Formula & Case & Method & Remark & Result \\
\hline
amorphous In-Ga-Zn-O (In:Ga:Zn = 3:1:1) & O atom (of those within 4 Å) whose 1s level changes most at an O vacancy (charge 0) & r²SCAN with half a core hole & such values missed their lab check; a learned potential made the glass; some sites may ionize in a larger cell; some sites include a lasting rearrangement of the glass & centroid of the O K-edge absorption (over 528 to 548 eV, with 1 eV broadening, calibrated to ZnO's measured peak, mean over 16 sites) 538.57 eV; centroid of the O K-edge absorption (over 528 to 548 eV, with 1 eV broadening, calibrated to ZnO's measured peak, lowest of 16 sites) 538.11 eV; centroid of the O K-edge absorption (over 528 to 548 eV, with 1 eV broadening, calibrated to ZnO's measured peak, highest of 16 sites) 539.07 eV; scatter (1σ) of the centroid of the O K-edge absorption (over 16 sites) 0.30 eV; centroid of the O K-edge absorption (over 528 to 548 eV, with 1 eV broadening, calibrated to ZnO's measured peak, mean over the 3 sites where it's bonded to 3 In) 538.44 eV; centroid of the O K-edge absorption (over 528 to 548 eV, with 1 eV broadening, calibrated to ZnO's measured peak, mean over the 3 sites where it's bonded to 3 In and 1 Ga) 538.25 eV \\
InGaZnO$_4$ (amorphous, quench rate = 270 K/ps) & random O atom, defect-free & LAK with a full core hole on r²SCAN geometries & such values missed their lab check; a learned potential made the glass & centroid of the O K-edge absorption (over 528 to 548 eV, with 1 eV broadening, calibrated to ZnO's measured peak, highest of 32 sites) 538.80 eV; scatter (1σ) of the centroid of the O K-edge absorption (over 32 sites) 0.22 eV; centroid of the O K-edge absorption (over 528 to 548 eV, with 1 eV broadening, calibrated to ZnO's measured peak, mean over the 5 sites where it's bonded to 2 In and 1 Ga) 538.34 eV; centroid of the O K-edge absorption (over 528 to 548 eV, with 1 eV broadening, calibrated to ZnO's measured peak, mean over the 3 sites where it's bonded to 1 In and 2 Ga) 538.42 eV; centroid of the O K-edge absorption (over 528 to 548 eV, with 1 eV broadening, calibrated to ZnO's measured peak, mean over the 5 sites where it's bonded to 1 In, 1 Ga and 1 Zn) 538.48 eV; centroid of the O K-edge absorption (over 528 to 548 eV, with 1 eV broadening, calibrated to ZnO's measured peak, mean over the 3 sites where it's bonded to 1 In, 1 Ga and 2 Zn) 538.61 eV \\
amorphous In-Ga-Zn oxide (In:Ga:Zn = 2:1:1) & random O atom, defect-free & r²SCAN with half a core hole & such values missed their lab check; a learned potential made the glass & centroid of the O K-edge absorption (over 528 to 548 eV, with 1 eV broadening, calibrated to ZnO's measured peak, mean over the 5 sites where it's bonded to 4 In) 538.39 eV; centroid of the O K-edge absorption (over 528 to 548 eV, with 1 eV broadening, calibrated to ZnO's measured peak, mean over the 3 sites where it's bonded to 1 In and 2 Ga) 538.99 eV \\
amorphous In-Ga-Zn-O (In:Ga:Zn = 4:1:1) & hydroxyl's O at interstitial H (charge +1) & r²SCAN with half a core hole & such values missed their lab check; a learned potential made the glass; some sites aren't minima in HSE06; some sites include a lasting rearrangement of the glass & centroid of the O K-edge absorption (over 528 to 548 eV, with 1 eV broadening, calibrated to ZnO's measured peak, mean over the 5 sites where it's bonded to 2 In and 1 Zn) 539.96 eV; centroid of the O K-edge absorption (over 528 to 548 eV, with 1 eV broadening, calibrated to ZnO's measured peak, mean over the 5 sites where it's bonded to 3 In) 539.89 eV; shift of the onset of the O K-edge absorption (relative to the same atom without the defect, mean over 16 sites) 2.01 eV; shift of the onset of the O K-edge absorption (relative to the same atom without the defect, lowest of 16 sites) 1.11 eV; shift of the onset of the O K-edge absorption (relative to the same atom without the defect, highest of 16 sites) 2.50 eV; scatter (1σ) of the shift of the onset of the O K-edge absorption (over 16 sites) 0.41 eV \\